PBE0-D3(BJ)//ωB97X-D3(BJ) gives gaseous HfCp2Me2 (name: bis(cyclopentadienyl)dimethylhafnium) (remark: not checked against measurements; more diffuse functions might bind the anion more; the ion is at best metastable) an electron affinity (adiabatic) of -0.06 eV and a VDE (anion) of 0.21 eV.

DFT-r2SCAN predicts that the 13 non-hydroxyl O atoms (those within 4 Å of the defect) at interstitial H (charge +1; as a hydroxyl; nearest metals In at 2.4 Å, Zn at 2.5 Å, Zn at 2.6 Å, In at 2.6 Å and Ga at 2.7 Å) in non-crystalline InGaZnO₄ (remark: not checked against measurements; a learned potential made the glass; without the cell's charged background, about 0.2 eV higher per unit of positive charge) has a mean initial-state O 1s core-level shift (CLS) in binding energy vs. the same atoms without the defect of 0.14 eV.

ωB97X-D3(BJ) gives gaseous CoCl(NH2)⁻ (triplet, anion of: amidochlorocobalt) a cobalt–chlorine distance of 2.198 Å, a cobalt–nitrogen distance of 1.883 Å and a Cl–Co–N angle of 175 °.

ωB97M-V//PBE0-D3(BJ) predicts that the gas-phase reaction Si3H8 + NH3 → SiH(SiH3)2(NH2) + H2 has a heat of reaction at 298 K (ΔH, negative if exothermic) of -22.1 kJ/mol, a G(products) − G(reactants) at 298 K and 1 bar of -16 kJ/mol, a G(products) − G(reactants) at 500 K and 1 bar of -12 kJ/mol and a G(products) − G(reactants) at 700 K and 1 bar of -10 kJ/mol.

one-shot HSE06 on r²SCAN+rVV10 orbitals and geometries predicts that a free-standing (100) slab of polar orthorhombic (Pca21) Hf₀.₅Zr₀.₅O₂ with 6 cation layers (c-axis polarization, alternating hafnium and zirconium planes, HCl uptake of 1 per 26 Å² per side) (remark: not checked against measurements) has a γ_surf (mean of both faces, relative to the crystal and free HCl at 0 K) of 0.6 J/m^2, an E − E_ref (ref.: bulk monoclinic P21/c with isolated HCl at 0 K) of 225.2 meV per cation, a bulk energy of the parent phase with respect to monoclinic P21/c bulk of 66.1 meV per cation and a binding energy per adsorbed HCl relative to the pristine film (negative for favorable binding) of -1.356 eV.

DFT (LDA) predicts that wurtzite Al₀.₇₅Sc₀.₂₅N doped with Be on 12.5% of cation sites and charge-compensated by vacancies on 4.17% of the N sites (unstressed, disorder represented by a single Al₃₀Sc₁₂Be₆N₄₆ quasirandom cell) (remark: the same calculation in r2SCAN+rVV10 missed its lab check; functionals disagree widely) has a squared thickness-mode coupling factor k_t² of 22.5 %.

r²SCAN+rVV10 gives r-TiO₂ (rutile phase) ((110) film at +1% biaxial strain, space group Imma, the ideal rutile cell's axes a ≤ b) (remark: this method missed its lab check; its symmetry isn't settled; r2SCAN+rVV10 missed a lab check of how strain shifts anatase's soft mode; undoped rutile TiO2 comes out much too soft) an a-axis soft-mode frequency of 84 1/cm, a soft-mode frequency (E ∥ b) of 84 1/cm, a soft phonon frequency for polarization along c of 58 1/cm, a proportion of the ionic dielectric response along a arising from the soft phonon of 0.32, a proportion of the ionic dielectric response along b arising from the soft phonon of 0.32 and a soft-mode fraction of the ionic dielectric constant along c of 0.59.

r²SCAN with a full core hole predicts that an O atom (neighbours Ga at 1.87 Å (which has 4 O), Ga at 1.97 Å (5 O), Zn at 2.00 Å (4 O), In at 2.63 Å (6 O)) in amorphous 3:1:2 indium-gallium-zinc oxide (pristine, quenched model 4, 1 eV broadening, energies calibrated against the measured ZnO peak) (remark: not checked against measurements; a learned potential made the glass) has an O K-edge XAS peak cross-section (1st of 2 peaks) of 1.12 Mb and an O K-edge absorption cross section at the 2nd of 2 peaks of 0.95 Mb.

DFT-r2SCAN predicts that ZrO₂ (polar orthorhombic, No. 29) doped with Gd and Ta on 6.25% and 6.25% of the cation sites respectively (zero stress, single Zr₂₈Gd₂Ta₂O₆₄ SQS cell, homogeneous polarization switching with polar and spacer layers interchanged) (remark: the same calculation in r2SCAN+rVV10 missed its lab check; real films switch at far lower fields) has a homogeneous-switching coercive field from the path's steepest slope, forward of 8.3 MV/cm and an intrinsic Ec from the steepest slope of the path (backward) of 9.4 MV/cm.

ωB97X-D3(BJ) predicts that gaseous ZnCl2(NHMe2)⁻ (doublet, anion of: dichloro(dimethylamine)zinc) has a zero-point vibrational energy (ZPVE) of 2.637 eV.

LAK on r²SCAN geometries predicts that an O atom (bonded to 1 In, 1 Ga and 2 Zn; 2.48 Å from the defect) at an O vacancy (charge +2; the missing O was bonded to 1 Ga and 3 Zn; nearest metals Zn at 2.0 Å, Zn at 2.5 Å, Zn at 2.7 Å, Ga at 2.8 Å and Ga at 3.1 Å) in amorphous 1:3:6 indium-gallium-zinc oxide (remark: such values missed their lab check; a learned potential made the glass; includes a lasting rearrangement of the glass; the sign means little, as η is near 1) has a nuclear quadrupole coupling constant C_Q of ¹⁷O of -1.52 MHz.

DFT-r2SCAN gives an excess fluorine atom in a-WN (in one cell, at the highest saddle of the easiest endless path, with nearby atoms W 1.99, W 2.13, W 2.14, N 2.26, N 2.27 Å away, without zero-point energy) (remark: not checked against measurements; a cell of the glass isn't fully settled; for H in metallic glasses such barriers are mostly above the measured ones; a learned potential made the glass) an activation energy for permeation per atom relative to F₂ gas of -0.19 eV and a diffusion energy barrier of 2.65 eV.

LAK on r²SCAN geometries predicts that an O atom (bonded to 1 In and 3 Zn; 2.60 Å from the defect) at an O vacancy holding two H (charge +2; as one H on metal and a hydroxyl; the missing O was bonded to 3 In; nearest metals In at 2.1 Å, In at 2.2 Å, In at 2.9 Å, Zn at 3.5 Å and In at 3.6 Å) in amorphous In-Zn-O with In:Zn = 1:5 (remark: such values missed their lab check; a learned potential made the glass; the sign means little, as η is near 1) has a nuclear quadrupole coupling constant C_Q of ¹⁷O of -2.23 MHz.

ωB97M-V//ωB97X-D3(BJ) gives the gas-phase dissociative electron attachment e⁻ + W(NtBu)2(NMe2)2 → W(NtBu)(NMe2)2⁻ + NtBu (remark: not checked against measurements) a thermodynamic threshold energy at 0 K of 5.02 eV.

DFT-HSE06 predicts that an Au substitutional on Si in beta-silicon nitride (#176) (charge -2, spin 1/2, about C1 symmetry, nucleus: N with 2 Si at 1.65 Å and 1 Au at 2.04 Å, 2.04 Å from the atom with the most spin) has a principal component of A(¹⁴N) with the smallest absolute value of 11.9 MHz, an intermediate-magnitude principal value of the ¹⁴N hyperfine tensor of 12.2 MHz, a principal ¹⁴N hyperfine coupling constant of largest magnitude of 24.5 MHz and a core polarisation term of the ¹⁴N isotropic HFCC of -3.66 MHz.

DFT (LDA) predicts that BaTiO₃ in its perovskite form ((001) thin film, -3% in-plane biaxial strain, P4mm, pseudocubic setting with a ≤ b, single domain, clamped cell, 0 K) (remark: the same calculation in r2SCAN+rVV10 missed its lab check; the cell is polar, so this may be a frozen ferroelectric's response; r2SCAN+rVV10 missed a lab check of how strain shifts anatase's soft mode) has a through-thickness polarization induced by a 1 MV/cm field (polarity with the stronger response) of 1.86 μC cm⁻² and an energy density ∫E dP on charging to 1 MV/cm in the softer of the two out-of-plane directions of 0.92 J/cm³.

BEEF-vdW on rescaled rev-vdW-DF2 geometries predicts that Al/Ni-terminated NiAl(110) with one Ni atom 0.2 Å below the surface replaced by Mg (Mg displaced from the lattice site after relaxation) (remark: the same calculation in rev-vdW-DF2 missed its lab check on pure metals) has a formation energy of substitutional Mg on the Ni site, referenced to solid Mg and ferromagnetic solid Ni of 0.47 eV and a segregation energy relative to the equivalent site 4.2 Å below the surface (negative if this site is favored) of -1.60 eV.

HSE06-D3(BJ)//r²SCAN+rVV10 predicts that the reaction [C6H6N]* + HfCl4 → Cl* + [C6H6N]HfCl3 at a full inhibitor layer of aniline (bound by aniline + OH* → C6H6N* + H2O; 2.7 per nm²) on amorphous MoO₃ surface bearing 4.1 OH groups per square nanometer, a model of the native oxide on Mo metal (simulation cell cross-section 1.46 nm²) (remark: not checked against measurements; one patch of a glass that a learned potential made) has a ΔEr for non-interacting reactants going to non-interacting products of 0.47 eV.

ωB97M-V//ωB97X-D3(BJ) predicts that AsHF₂⁻(g) → AsHF⁻(g) + F(g) (remark: not checked against measurements) has a reaction energy for dissociation at 0 K of 4.21 eV.

HSE06 ΔSCF on r²SCAN+rVV10 geometries predicts that an N atom (in C16H41HfN4; bonded to 2 C and Hf; N-C 1.46 Å, N-Hf 2.01 Å) of reacted Hf(NEt2)4 (turned into C16H41HfN4 (with H from the slab, on O)) on amorphous SiO₂ with a surface OH density of 4.1 nm⁻² (adsorption density 0.34 nm⁻²) (remark: not checked against measurements; one small patch, and a learned potential made the glass; the surface is metastable, as it has a lower form; other products may be lower) has a core-level N 1s binding-energy shift (relative to N bonded to 2 C and Hf in gaseous Hf(NEt2)4) of 0.26 eV.

rev-vdW-DF2//r²SCAN+rVV10 predicts that ZrCl₄ adsorbed on chlorinated m-HfO₂(1̄11) (2.3 nm⁻² terminal Cl, 6.9 nm⁻² bridging Cl) (molecular adsorbate, areal density 0.76 nm⁻²) (remark: not checked against measurements) has an adsorption energy, defined as E(adsorbate/surface) − E(surface) − E(free adsorbate) of -0.47 eV.

transition-state theory on RPBE//r²SCAN+rVV10 gives the reaction CBr4(g) → CBr3* + Br* (dissociative adsorption; CBr3 goes to the As atom and Br to the Ga atom) at the two atoms of one dimer (bare Ga and bare As) on clean (001) surface of GaAs in the c(4×4)α reconstruction (the block's central dimer, A_cell = 1.28 nm²) (remark: r2SCAN+rVV10 missed its lab check on barriers) a common logarithm of the barrier-crossing frequency per free site, in s⁻¹, from the gas at 1 Torr and 400 °C of -1.0, a common logarithm of the barrier-crossing frequency per free site, in s⁻¹, from the gas at 1 Torr and 550 °C of -0.5 and a common logarithm of the barrier-crossing frequency per free site, in s⁻¹, from the gas at 1 Torr and 700 °C of -0.1.

r²SCAN+rVV10 + harmonic transition-state theory on rescaled rev-vdW-DF2 geometries and vibrations predicts that nitrogen in-diffusion at Ta(110) (N areal density 1.6 nm⁻², initial state: most stable surface site, final state: most stable subsurface site no deeper than 2.15 Å) has a decadic logarithm of the 200 °C rate coefficient in s⁻¹ of -3.0, a decadic logarithm of the 300 °C rate coefficient in s⁻¹ of -0.2 and a decadic logarithm of the 400 °C rate coefficient in s⁻¹ of 1.8.

RPBE predicts that Ta at the Σ13 (431) symmetric tilt boundary with a [1̄11] tilt axis in bcc molybdenum (with 0.99 solute atoms per square nanometre) (remark: the same calculation in r2SCAN missed its lab check) has a strongest-binding-site segregation energy, relative to the most stable site in bulk Mo (negative if bound) of -0.20 eV.